Calculated properties

compound  symmetry  system  functional  remark  lowest optical-branch frequency at the BZ center (negative for an imaginary mode) [cm-1]
SnSi2Ge3  Imm2  -0.5% uniaxial strain along [001]  SevenNet-0 (machine-learned potential)  -  66.33
LiNbO2  P63/mmc  +1% biaxial strain in the (0001) plane  MACE-MPA-0 (machine-learned potential)  -  61.39
SnBiSbSe₄  I-4m2, No. 119  -  DFT-LDA  -  -105.3
Zn₃Mn  Pm-3m, No. 221  -  PET-OMat-S (machine-learned potential)  not the ground state  156.6
ordered Ge₀.₅Si₀.₅O₂  Cmmm, No. 65  +2% biaxial strain in the (001) plane  rigid-ion Morse (force field)  -  214.2
ordered MoS₁.₅Te₀.₅  Imm2, No. 44  -  MACE-MPA-0+D3(BJ) (machine-learned potential)  -  23.54
SnSi₅C₆  P3m1, No. 156  -  PET-MAD-S 1.6 (machine-learned potential)  -  92.41
LiScCo₄Se₈  F-43m, No. 216  -  PET-OMat-S (machine-learned potential)  -  83.34
Ti₃AlN  Pm-3m, No. 221  +3% uniaxial strain along [110], other dimensions held  DFT-LDA  -  167.9
YLuF₆  P2/m, No. 10  -  DFT (PBE)  doubtful  50.75
CrTiN₂  P4/mmm, No. 123  -  DFT (PBE)  -  156.3
ordered Ge₀.₅Sn₀.₅O₂  P-4m2, No. 115  on the lattice of HfSnO4  PET-OMAD-S (machine-learned potential)  -  -62.79